Calculated properties

Al [No. 225], interstitial H paired with Mn substituting for Al, 108 atoms in the defect-free supercell by r²SCAN (remark: not checked against measurements; the functionals find different magnetic states; may not be converged with the k-mesh; only an order of magnitude, with no vibrational entropy) → log10 of the equilibrium pairing constant (the pairs' concentration over the product of the lone atoms', all per host atom, in dilute solution at 100 °C) 2.2, log10 of the equilibrium pairing constant (the pairs' concentration over the product of the lone atoms', all per host atom, in dilute solution at 400 °C) 1.8
Mo [No. 229], interstitial C paired with Al substituting for Mo, 108 atoms in the defect-free supercell by RPBE on rescaled r²SCAN geometries (remark: not checked against measurements; the interaction reaches far, so further shells and periodic images may matter; only an order of magnitude, with no vibrational entropy) → log10 of the equilibrium pairing constant (the pairs' concentration over the product of the lone atoms', all per host atom, in dilute solution at 100 °C) 5.0, log10 of the equilibrium pairing constant (the pairs' concentration over the product of the lone atoms', all per host atom, in dilute solution at 400 °C) 2.9
Cu [No. 225], interstitial C paired with Mn substituting for Cu, 108 atoms in the defect-free supercell by RPBE on rescaled r²SCAN geometries (remark: not checked against measurements; only an order of magnitude, with no vibrational entropy) → log10 of the equilibrium pairing constant (the pairs' concentration over the product of the lone atoms', all per host atom, in dilute solution at 100 °C) 8.2, log10 of the equilibrium pairing constant (the pairs' concentration over the product of the lone atoms', all per host atom, in dilute solution at 400 °C) 4.9
CuAl2 [I4/mcm], Ti-O pair (Ti on Al's site and interstitial O), θ phase structure, 96-site supercell by PBEsol on rescaled r²SCAN geometries (remark: not checked against measurements; the interaction reaches far, so further shells and periodic images may matter; only an order of magnitude, with no vibrational entropy) → log10 of the equilibrium pairing constant (the pairs' concentration over the product of the lone atoms', all per host atom, in dilute solution at 100 °C) 1.6, log10 of the equilibrium pairing constant (the pairs' concentration over the product of the lone atoms', all per host atom, in dilute solution at 400 °C) 1.4
Ir [No. 225], C_i-N_i defect pair, 108 atoms in the defect-free supercell by RPBE on rescaled r²SCAN geometries (remark: not checked against measurements; may not be converged with the cell's size; only an order of magnitude, with no vibrational entropy) → log10 of the equilibrium pairing constant (the pairs' concentration over the product of the lone atoms', all per host atom, in dilute solution at 100 °C) 1.7, log10 of the equilibrium pairing constant (the pairs' concentration over the product of the lone atoms', all per host atom, in dilute solution at 400 °C) 1.4
NiAl [Pm-3m], C-C pair (C off-centre on a vacant Ni site), CsCl type structure, 108-site supercell by PBEsol on rescaled r²SCAN geometries (remark: not checked against measurements; the lone C has another site of nearly the same energy; may include binding to the vacancy beside C; the two sharing one site, which wasn't tried, may be lower; only an order of magnitude, with no vibrational entropy) → log10 of the equilibrium pairing constant (the pairs' concentration over the product of the lone atoms', all per host atom, in dilute solution at 100 °C) 20.4, log10 of the equilibrium pairing constant (the pairs' concentration over the product of the lone atoms', all per host atom, in dilute solution at 400 °C) 11.4